Task: estimate the r²SCAN+rVV10 result for a single Pd adatom on Si(111), with one H on each top Si atom (remark: this method missed its lab check on barriers; the adatom is metastable, as it's lower once it enters or rearranges the surface; it lies within the top layers, so is no ordinary adatom; the saddle lies beneath the surface).
Answer: adatom migration barrier for hopping in the most favorable direction 0.171 eV

Q: What does RPBE//r²SCAN+rVV10 give for the reaction O(surface) + 1/2 S2(g) → S(surface) + 1/2 O2(g) on amorphous Al$_{2}$O$_{3}$ with 5.4 S-for-O substitutions per nm² on its originally clean surface (1.11 nm² supercell) (remark: not checked against measurements; a rebuilt layer, which a real surface needn't reach; one patch of a glass that a learned potential made)?
A: The mean energy change of the reaction on going from zero to this coverage is 2.10 eV.

Task: estimate the rev-vdW-DF2 result for H replacing one Ni atom at a depth of 0.7 Å in Ni-terminated δ-Ni$_{2}$Si(100) (b < a < c setting, H off-centre in the vacancy, vacancy formation included) (remark: this method missed its lab check on pure metals).
Answer: solute segregation energy (zero at the corresponding site 3.8 Å deep, negative where this site is more stable) -1.13 eV

Task: estimate the r²SCAN result for vanadium on the aluminum sublattice at a threading screw dislocation with b = [0001] in aluminium nitride (space group P6$_{3}$mc) ([0001] Burgers vector, [0001] line, energetically preferred core among those found, defect–defect distance along the line 10.0 Å) (remark: this method missed its lab check in Si).
Answer: defect–dislocation interaction energy, attraction counted as positive, Fermi energy 1.18 eV above the valence band edge 2.03 eV and defect–dislocation interaction energy, attraction counted as positive, Fermi energy 3.33 eV above the valence band edge 2.38 eV

Q: What does r²SCAN give for a Zn atom (bonded to 5 O; 3.78 Å from the defect) at an O vacancy (charge 0; the missing O was bonded to 3 In; nearest metals In at 1.5 Å, In at 2.2 Å, In at 2.6 Å, In at 3.5 Å and Zn at 3.5 Å) in amorphous indium gallium zinc oxide with an atomic ratio of In:Ga:Zn = 5:1:6 (remark: such values missed their lab check; a learned potential made the glass; includes a lasting rearrangement of the glass)?
A: The ⁶⁷Zn C_Q is -24.0 MHz and the electric field gradient asymmetry parameter is 0.86.

Task: estimate the r²SCAN+rVV10 + harmonic transition-state theory on rescaled r²SCAN geometries and vibrations result for P hopping between interstitial positions in Mo$_{3}$Al (space group Pm$\bar{3}$n) (remark: not checked against measurements; most of the impurity would be trapped at vacancies, so a measured diffusivity would be lower).
Answer: base-10 logarithm of the diffusivity D (m²/s) at 100 °C -10.0, base-10 logarithm of the diffusivity D (m²/s) at 400 °C -8.5, base-10 logarithm of the diffusivity D (m²/s) at 800 °C -7.9, activation energy for diffusion from the Arrhenius slope at 400 °C 0.24 eV and log10 D$_{0}$ (D$_{0}$ in m²/s, T = 400 °C) -6.8

Q: What does LAK on r²SCAN geometries give for an O atom (bonded to 2 In and 1 Ga; 3.16 Å from the defect) at interstitial H (charge +1; as a hydroxyl; nearest metals Zn at 2.4 Å, Zn at 2.5 Å, In at 2.6 Å, Ga at 2.6 Å and Ga at 2.8 Å) in amorphous In-Ga-Zn oxide (In:Ga:Zn = 4:1:1) (remark: such values missed their lab check; a learned potential made the glass)?
A: The ¹⁷O quadrupolar coupling constant C_Q is 4.80 MHz.

Q: What does r²SCAN ΔSCF on r²SCAN+rVV10 geometries give for a Cl atom (in Cl2Hf; bonded to Hf) of the adsorbed product of the step O-H* + O-HfCl3* → (O)2HfCl2* + HCl (earlier: HfCl4 binds at O-H and loses Cl as HCl) on hydroxyl-covered monoclinic ZrO$_{2}$($\bar{1}$11) with a bridging OH density of 4.5 × 10¹⁴ cm⁻² (surface concentration Γ = 0.75 nm⁻²) (remark: its lab check passed, but had no case like this; the product may have lower forms)?
A: The Cl 2p3/2 binding energy (referenced to the vacuum level of the adsorbate-free surface, calibrated to one measured line) is 202.76 eV.